First-principles data

formula & space group & case & method & remark & result \\
\hline
(010) HfTa₅Mn₆ surface & Cmmm, no. 65 & 19.4 Å film & PBEsol & - & mean distance to the nearest neighbour 2.598 Å; distance between the film's outermost nuclei 17.21 Å; shortest distance between two atoms 2.562 Å \\
(11-20) CdTiTeO₆ surface & P312, no. 149 & 5.2 Å film & HSE06 & - & theoretical band gap 3.69 eV \\
SrMgSe₂ & R-3m, no. 166 & - & PBEsol+D3 & - & theoretical smallest direct gap 2.439 eV \\
Hf₂NbGa & - & (110) surface slab, about 7 Å thick, with Al for the outermost Ga & LDA & - & work function 4.64 eV \\
Mg₂Zr₄CN & P-3m1, no. 164 & neutral Mg self-interstitial (Mgᵢ), 32-atom cell, from the pure elements & PET-OMAD-S (machine-learned potential) & - & defect formation energy 1.83 eV \\
Sn₂Ge₂S₃Se₅ & P3m1, no. 156 & In incorporated on the Sn sublattice (InSn) (next to 6 Se), 1 in 6 & r2SCAN & doubtful: it includes the strain energy of another functional's geometry & substitution energy 0.29 eV \\
tetragonal zinc orthotitanate & - & Sn incorporated on the Zn sublattice (SnZn) (6-fold site), 1 in 8 & PBEsol & doubtful: the moment doesn't fit the electron count, so bands are partly filled on this k-mesh & net spin moment of the cell 0.772 μB; largest spin moment on one atom 0.225 μB \\
B2 PdAl & Pm-3m & - & BLYP & doubtful & density of states within about 0.4 eV of the Fermi level 0.324 states/eV per atom \\
L12 CrPt3 & Pm-3m & Au substituting for Pt, 1 in 24 & PBEsol+DMFT & - & largest lasting moment of a d shell in the paramagnet 3.620 μB; largest instantaneous moment of a d shell 3.842 μB \\
(11-20) NiAs-type barium oxide surface & - & 15.0 Å film & rigid-ion Morse (force field) & - & surface energy 0.97 J/m² \\
KBa₂BiO & P4/mmm, no. 123 & neutral K-site vacancy (VK), 40-atom cell & r2SCAN & - & mean outward shift of the defect site's first shell of neighbours 0.069 Å; largest shift of a host atom 0.153 Å \\
(11-20) InAl₃P₂As₂ surface & R3m, no. 160 & 6.0 Å film & r2SCAN & - & ionization potential 5.65 eV \\
La4AuAg2Ga & R-3m & (11-20) surface, 7.9 Å film & LDA & - & density of states within about 0.2 eV of the Fermi level 1.088 states/eV per atom \\
BaPtSn₃ & I4mm, no. 107 & neutral Pt-site vacancy (VPt), 25-atom cell, from the pure elements & HSE06 & doubtful: it includes the strain energy of another functional's geometry & defect formation energy 2.49 eV \\
ZrPtSe₂Te₂ & P-3m1, no. 164 & neutral Te-site vacancy (VTe), 24-atom cell & HSE06+D3(BJ) & - & density of states within about 0.4 eV of the Fermi level 0.274 states/eV per atom \\
(001) monoclinic lanthanum tantalate surface & P2₁/c, no. 14 & 11.5 Å film & PBEsol & - & ionization potential 5.70 eV \\